Calculated properties

Within r²SCAN, In2O3 in C2/m, #12 is found to have a density ρ of 6.949 g/cm³, a mean NN distance of 2.090 Å, a unit-cell edge length a of 12.14 Å, a b lattice parameter of 3.313 Å, a unit-cell edge length c of 6.876 Å and a β (conventional cell) of 106.3 °. Experimentally, In2O3 (cubic, Ia-3) has a density of 7.18 g/cm³ (298 K).
Ti2SiN in R-3m, #166 was studied in r²SCAN, where its density ρ equals 4.573 g/cm³, its mean NN distance equals 2.233 Å, its unit-cell edge length a equals 2.980 Å, its unit-cell edge length c equals 19.53 Å and its average nearest-neighbor distance at the 12-coordinate Si site equals 2.846 Å.
In3Ga2As5 in P4/mmm, #123 was studied in r²SCAN (remark: doubtful), where its DOS within ~0.2 eV of EF equals 0.338 states/eV per atom.
Au6PbBi in Pmm2 was studied in PET-MAD-S 1.6 (machine-learned potential) (remark: doubtful: it relaxed to a cell whose proportions differ from the given one's by over 8%), where its formation enthalpy equals 0.02 eV per atom.